Formula	Space group	Case	Functional	V/N [Å³ per atom]
Ag2MgSe4Sn	P-42m	uniaxial [001] strain of +3%	DFT-PBEsol	26.8
Al5As4Sb	I-4	-	PET-OMat-S (machine-learned potential)	24.8